Al9IrMo2 (space group P312, trigonal) / r2SCAN+SOC / density of states within about 0.4 eV of the Fermi level: 0.311 states/eV per atom
AgAuW10 (space group C2/m, monoclinic), cell parameters taken from Ta10AgAu / r2SCAN / density of states within about 0.4 eV of the Fermi level: 0.644 states/eV per atom